Computed values

Y$_{3}$ZrO$_{6}$ (P2$_{1}$/m) / DFT-r2SCAN / B$_{0}$ 151 GPa